Simulation summary

[rev-vdW-DF2] *SiClN(CH3)2 → *SiN(CH3)2 + *Cl on Mo3Si(110) (Si-terminated): Si–Cl distance in the transition state, breaking bond = 2.98 Å, magnitude of the TS imaginary frequency with the slab atoms held fixed = 104 1/cm, net adsorbate charge at the transition state from Bader analysis = -0.40 e, zero-point energy correction to the forward activation energy = -0.04 eV
[rev-vdW-DF2] the reaction SiCl3* → SiCl2* + Cl* on Ni/Si-terminated NiSi(010) (axes b < a < c): Si–Cl distance in the transition state, breaking bond = 2.67 Å, magnitude of the TS imaginary frequency with the slab atoms held fixed = 60 1/cm, net adsorbate charge at the transition state from Bader analysis = -0.66 e, zero-point energy correction to the forward activation energy = -0.02 eV